Calculated properties

ordered In0.5Ga0.5Sb0.75P0.25 [No. 160], -1% biaxial strain parallel to (0001)
functional: PBE
a-axis length: 4.385 Å
unit-cell parameter c: 43.85 Å
calculated density: 5.221 g/cc
average nearest-neighbor distance ⟨dNN⟩: 2.657 Å
d_min(P–first shell): 2.573 Å
longest center-to-vertex distance in the P coordination polyhedron: 2.609 Å

InBN2 [No. 160]
functional: r2SCAN
a-axis length: 3.072 Å
unit-cell parameter c: 15.50 Å
calculated density: 6.045 g/cc
average nearest-neighbor distance ⟨dNN⟩: 1.703 Å